amorphous Si$_{3}$N$_{4}$ with 4.3×10¹⁴ cm⁻² NH$_{2}$ and 4.3×10¹⁴ cm⁻² NH, reaction Mo(C6H6)2 → Mo(C6H6)* + C6H6, 1.16 nm² cell by rev-vdW-DF2//r2SCAN+rVV10 (remark: not checked against measurements; its edge-sharing tetrahedra may be unusually reactive; one patch of a glass that a learned potential made; the slab has a lower form) => byproduct desorption energy, E$_{des}$ 0.45 eV
the gas-phase ion-pair formation e⁻ + YCl2(NHMe) → YCl2⁻ + NHMe⁺ (rearranged) + e⁻ by ωB97M-V//ωB97X-D3(BJ) (remark: not checked against measurements) => thermochemical threshold at 0 K 8.39 eV
Sr substituting for Hf at the 180° domain wall on (010) in ferroelectric orthorhombic (Pca2_1) Hf$_{0.5}$Zr$_{0.5}$O$_{2}$, with the tetragonal pattern kept and the polar layers in register, cations ordered in planes that alternate along c, charge -2, defect at (0, 0, 0) of the non-polar parent's cell, one defect per 53 Å² of wall, wall moving with oxygen staying in its cation tetrahedron by r2SCAN on r2SCAN+rVV10 geometries (remark: not checked against measurements; the wall slides freely from some places; uncorrected for its images' field, which can attract the wall) => overall migration barrier of the domain wall past the defect in the easier direction 0.324 eV, overall DW propagation barrier across the defect site (harder direction) 0.342 eV
α-quartz SiO2(0001) with 9.7 geminal silanols per nm², band of the Si-O stretch of OH bonded to Si (the higher in wavenumber of 2 such; one mode per cell), 1.4 nm² cell by rev-vdW-DF2 (remark: not checked against measurements) => integrated IR absorption intensity per cell, polarised along the surface normal 180 km/mol